{"formula": "V3Sn", "sg": "Pm-3n", "case": "(210) surface", "xc": "r2SCAN meta-GGA", "workfunction [eV]": 4.26}